* hydrogen interstitial defect in amorphous In-Ga-Sn oxide of metal composition In:Ga:Sn = 4:1:1: HISS (remark: a learned potential made the glass; leaves out levels buried in the valence band) standard deviation over sites of the filled Kohn-Sham level of H (charge -1) 0.22 eV